{"compound": "gas-phase reaction AlFCl2 → AlFCl + Cl", "method": "PBE0-D3(BJ)", "Al-Cl bond distance to the departing ligand in the reactant complex [Å]": 2.064, "summed Wiberg-Mayer bond order to the departing ligand": 0.98, "relaxed force constant of the bond that breaks [N/m]": 289, "q_Bader(leaving ligand) in the reactant [e]": -0.80, "De (frozen fragment geometries) [kJ mol⁻¹]": 477}
{"compound": "the reaction Al(iPr-amd)(C2H5)2* → Al(iPr-amd)(C2H5)* + C2H5* on Al-terminated θ-CuAl2(001)", "system": "iPr-amd: N,N'-diisopropylacetamidinate", "method": "r2SCAN+rVV10//rev-vdW-DF2", "remark": "the same calculation in rev-vdW-DF2 missed its lab check", "activation energy (Ea) relative to the adsorbed reactant state [eV]": 0.73, "TS energy vs. gas-phase reactant [eV]": -0.41}